Simulation summary

Compound & Space group & Case & Theory & Remark & ΔE$_{sub}$ [eV] \\
\hline
Ta$_{2}$TiZrN$_{4}$ & Pmm2, orthorhombic & hafnium replacing titanium, on 1 of 4 sublattice sites & r²SCAN & - & -0.11 \\
PdRhCa$_{2}$N & P4/mmm, tetragonal & carbon replacing nitrogen, on 1 of 6 sublattice sites & PBEsol & - & 1.77 \\
PtTe$_{2}$ & C2/m, monoclinic & niobium replacing platinum, on 1 of 12 sublattice sites & MACE-MPA-0 (machine-learned potential) & doubtful: it includes the strain energy of another functional's geometry & 0.51 \\
TaSi$_{2}$ & P3$_{1}$12, trigonal & iridium replacing silicon, on 1 of 18 sublattice sites & PBEsol & - & 1.29 \\
Pb$_{2}$IrLiO$_{6}$ & R3, rhombohedral & indium replacing lead (site 2 of 2), on 1 of 8 sublattice sites & r²SCAN & - & -1.22 \\
stannite-type ZnCu$_{2}$GeS$_{4}$ & - & iron replacing germanium, on 1 of 4 sublattice sites & PBEsol & - & 0.55 \\
A15 Mo$_{3}$Ge & - & tantalum replacing molybdenum, on 1 of 24 sublattice sites & PBEsol & - & -0.32 \\
Mo3B2 & P4/mbm & La substituting for Mo (12-fold site), 1 in 18 & LDA & doubtful: it includes the strain energy of another functional's geometry & 5.30 \\
Zn$_{6}$Mg$_{2}$S$_{7}$Se & Pm, monoclinic & phosphorus replacing sulfur (site 1 of 7), on 1 of 14 sublattice sites & PBEsol & - & 2.41 \\
SnHgCu$_{2}$STe$_{3}$ & Cm, monoclinic & cadmium replacing mercury, on 1 of 4 sublattice sites & PBEsol & - & -0.50 \\
L12 Ir$_{3}$Sc & Pm$\bar{3}$m, cubic & niobium replacing scandium, on 1 of 8 sublattice sites & r2SCAN+D3(BJ)+SOC & doubtful: it includes the strain energy of another functional's geometry & -0.19 \\
AlCuIrRu & P4mm, tetragonal & palladium replacing copper, on 1 of 8 sublattice sites & HSE06 & - & -0.66 \\
TiZr$_{2}$HfSi$_{8}$ & Amm2, orthorhombic & niobium replacing zirconium, on 1 of 8 sublattice sites & PBEsol & - & 0.84 \\
GeSi$_{2}$ & Fmmm, orthorhombic & arsenic replacing germanium (next to 2 Ge and 2 Si), on 1 of 12 sublattice sites & PBEsol & - & 0.25 \\
alpha-Ta2C & P-3m1 & Au substituting for Ta, 1 in 18 & HSE06 & - & 3.85 \\
Ca$_{3}$Li$_{4}$Si$_{2}$N$_{6}$ & C2/m, monoclinic & carbon replacing nitrogen (4-fold site), on 1 of 12 sublattice sites & r²SCAN & - & 3.40 \\
Pb4Cd2SnTe7 & Cm & Ag substituting for Pb (site 2 of 4), 1 in 12 & SG4 & - & 0.98 \\
In$_{5}$ZnCa & P4/mmm, tetragonal & lead replacing indium (12-fold site), on 1 of 20 sublattice sites & PBEsol & - & 0.02 \\
CdAg$_{2}$SiSe$_{3}$Te & Cm, monoclinic & mercury replacing cadmium, on 1 of 4 sublattice sites & PBEsol & - & 0.62 \\
Zn$_{2}$MgRb$_{2}$Se$_{4}$ & C2/m, monoclinic & calcium replacing magnesium, on 1 of 4 sublattice sites & r2SCAN+rVV10 & doubtful: it includes the strain energy of another functional's geometry & -1.64 \\
CsBF4 & Pnma & K substituting for Cs, 1 in 4 & r2SCAN+rVV10 & - & 0.24 \\
TaMo3S4Se4 & P1 & Te substituting for Se (site 3 of 4), 1 in 8 & r2SCAN+D3(BJ) & - & 0.70 \\
zero-dimensional perovskite Cs4PbBr6 & R-3c & Ga substituting for Pb, 1 in 4 & HSE06 & - & 1.46 \\
Zr5Ge3N & P63/mcm & C substituting for N, 1 in 4 & SG4 & doubtful: it includes the strain energy of another functional's geometry & 1.99 \\
Cu$_{2}$AgNi & P4/mmm, tetragonal & gold replacing nickel, on 1 of 8 sublattice sites & HSE06 & doubtful: it includes the strain energy of another functional's geometry & -0.54 \\
GeTe & - & arsenic replacing tellurium (2-fold site) in a sheet, on 1 of 16 sublattice sites & HSE06 & doubtful & 1.01 \\
InSc$_{4}$S$_{2}$ & P2$_{1}$/m, monoclinic & iodine replacing sulfur, on 1 of 8 sublattice sites & r²SCAN & - & 3.72 \\
Gd$_{4}$Ca$_{3}$O$_{9}$ & R3, rhombohedral & bismuth replacing calcium (site 3 of 3), on 1 of 6 sublattice sites & PBEsol & - & 4.87 \\
Pb5CdS3Se3 & Pmm2 & I substituting for S (site 1 of 3), 1 in 6 & MACE-MPA-0 (machine-learned potential) & - & 0.19 \\
NaBa3Ru2O9 & P63/mmc & Sb substituting for Ru, 1 in 4 & PBEsol & not the ground state & -1.45 \\
WTiN & I4$_{1}$md, tetragonal & phosphorus replacing nitrogen, on 1 of 10 sublattice sites & OFR2 & doubtful: it includes the strain energy of another functional's geometry & 3.73 \\
Fe$_{2}$MoV$_{5}$ & I4/mmm, tetragonal & tungsten replacing molybdenum, on 1 of 4 sublattice sites & r²SCAN & - & 0.22 \\